Computed values

* the gas-phase dissociative ionization e⁻ + Sn(hmds)2 → Sn(hmds) + hmds⁺ (rearranged) + 2 e⁻, hmds: bis(trimethylsilyl)amido: B2GP-PLYP-D3(BJ)//ωB97X-D3(BJ) (remark: not checked against measurements) thermochemical threshold energy at 0 K 9.06 eV
* I dissociation step SiIN(C(CH₃)(NCH(CH₃)₂))(CH(CH₃)₂)(ad) → SiN(C(CH₃)(NCH(CH₃)₂))(CH(CH₃)₂)(ad) + I(ad) on the Co/Si-terminated CoSi(100) slab: r2SCAN+rVV10//rev-vdW-DF2 (remark: not checked against measurements; the slab's lower magnetic state isn't used) reaction energy (each species adsorbed separately) 0.09 eV